DFT results

* TaNbMo2C2 (P3m1), P3m1 order with 10% unlike pairs: DFT-LDA DOS within ~0.4 eV of E_F 0.417 states/eV per atom, energy relative to the P3m1 ordering with 40% unlike pairs 19.08 meV per atom
* Lu2PdGa8 (P4/mmm): PW91 DOS within ~0.4 eV of E_F 0.342 states/eV per atom